r²SCAN+rVV10 run on Sb2Se in No. 12 finished: elastic constant (C44) = 13.0 GPa, elastic constant (C55) = 11.8 GPa, elastic constant (C66) = 50.9 GPa, elastic constant (C15) = 3.6 GPa, elastic constant (C25) = 6.0 GPa, elastic constant (C35) = -1.3 GPa
r2SCAN run on Bi2InPt7P2 in No. 139 finished: elastic constant (C11) = 218 GPa, elastic constant (C12) = 145 GPa, elastic constant (C13) = 98.0 GPa, elastic constant (C33) = 237 GPa, elastic constant (C44) = 39.3 GPa, elastic constant (C66) = 98.6 GPa